DFT results

* Mo (Im3̄m), interstitial C paired with W substituting for Mo, 108-site supercell, 3.54 Å apart, sharing 2 host neighbours, C beside 6 Mo: r2SCAN meta-GGA relaxation volume difference ΔΩ_rel (pair minus sum of isolated defects) 0.0 Å³, max. displacement of a matrix atom 0.37 Å, q_Bader(W) -0.16 e, shortest tungsten-molybdenum distance 2.72 Å, displacement of W from the ideal lattice site 0.02 Å, q_Bader(C) -1.49 e